Q: What does PET-MAD-S 1.6 (machine-learned potential) give for Pt8Pd (I4/mmm, tetragonal) (remark: without LO-TO splitting)?
A: The top optical phonon is 170 cm-1.

Q: What does MACE-MPA-0 (machine-learned potential) give for CaNiSiGe2 (I4mm, tetragonal) (remark: without LO-TO splitting)?
A: The top optical phonon is 311 cm-1.

Q: What does SevenNet-0 (machine-learned potential) give for FeCoNi2 (P-3m1, trigonal) (remark: without LO-TO splitting)?
A: The top optical phonon is 344 cm-1.

Q: What does MACE-MPA-0+D3(BJ) (machine-learned potential) give for ordered Sb2Se0.5Te2.5 (P2/m, monoclinic) (remark: without LO-TO splitting)?
A: The top optical phonon is 177 cm-1.

Task: estimate the MEAM (force field) result for TiNi3 (I4/mmm) (remark: without LO-TO splitting).
Answer: top optical phonon 338 cm-1

Q: What does PBEsol give for CsKAgSb (Ama2, orthorhombic) (remark: without LO-TO splitting)?
A: The top optical phonon is 194 cm-1.

Q: What does SevenNet-0 (machine-learned potential) give for Ni5Si (P-62m, hexagonal) (remark: without LO-TO splitting)?
A: The top optical phonon is 314 cm-1.

Q: What does PBEsol give for Sc4Ir3Ag (R-3m, rhombohedral) (remark: without LO-TO splitting)?
A: The top optical phonon is 276 cm-1.

Task: estimate the PBEsol result for Al3B2P4As (Cm) (remark: without LO-TO splitting).
Answer: top optical phonon 700 cm-1

Q: What does MACE-MPA-0 (machine-learned potential) give for TaNb5Mo6 (Immm, orthorhombic) (remark: without LO-TO splitting)?
A: The top optical phonon is 245 cm-1.

Task: estimate the SevenNet-l3i5 (machine-learned potential) result for LaYRuCu (F-43m, cubic) (remark: without LO-TO splitting).
Answer: top optical phonon 140 cm-1

Q: What does PBEsol give for HfCuZn (P-62m, hexagonal) (remark: without LO-TO splitting)?
A: The top optical phonon is 228 cm-1.